r2SCAN meta-GGA gives a (110)-oriented L12 Cu3Al surface (Pm-3m, No. 221) (terminated by CuAl over 2 Cu) an E_vac − E_F of 4.26 eV.
r2SCAN+rVV10 predicts that a (001)-oriented GeAsTe3 surface (P21/m, No. 11) (terminated by 2 Te over 2 Ge) has an E_vac − E_F of 5.13 eV.